First-principles data

Formula, Symmetry, Theory, Remark, Total energy with respect to the P-6m2 configuration with 50% unlike-atom pairs [meV per atom]
trigonal HfZrCu2Ga2, P-3m1, rev-vdW-DF2, doubtful: it includes the strain energy of another functional's geometry, -2.979